Ti3Al3Si2C4 [P-3m1] was studied in HSE06 (remark: without LO-TO splitting), where its highest zone-center phonon equals 746 cm-1.
CuAl3P2Se2 [P-4m2] was studied in PBEsol (remark: without LO-TO splitting), where its highest zone-center phonon equals 444 cm-1.
Within PBEsol, Be3ZnSe4 [P-43m] (at 5 GPa) (remark: without LO-TO splitting) is found to have a highest zone-center phonon of 592 cm-1.
Within PET-OMat-S+D3(BJ) (machine-learned potential), Cd3ZnTe4 [Amm2] (uniaxial strain ∥ [100]: +3%, transverse dimensions constant) (remark: without LO-TO splitting) is found to have a highest zone-center phonon of 160 cm-1.
Within MACE-MPA-0 (machine-learned potential), SrLaZr2O6 [I-42m] (remark: without LO-TO splitting) is found to have a highest zone-center phonon of 600 cm-1.
Within r2SCAN, ScWN3 [Ama2] (remark: without LO-TO splitting) is found to have a highest zone-center phonon of 943 cm-1.
TiCoAl [I4mm] was studied in EAM (force field) (remark: doubtful: it relaxed to a cell whose proportions differ from the given one's by over 8%; without LO-TO splitting), where its highest zone-center phonon equals 276 cm-1.
Ti6PdIn [Pm-3] was studied in HSE06 (remark: without LO-TO splitting), where its highest zone-center phonon equals 328 cm-1.